{"compound": "amorphous InGaZnO₄", "system": "O atom (bonded to 1 In, 2 Ga and 1 Zn; 3.84 Å from the defect) at an O vacancy (charge +2; the missing O was bonded to 1 In, 1 Ga and 1 Zn; nearest metals In at 2.1 Å, Ga at 2.3 Å, Zn at 2.4 Å, In at 3.0 Å and In at 3.4 Å)", "method": "HSE06 on r²SCAN geometries", "remark": "such values missed their lab check; a learned potential made the glass", "quadrupole coupling C_Q of ¹⁷O [MHz]": -2.66}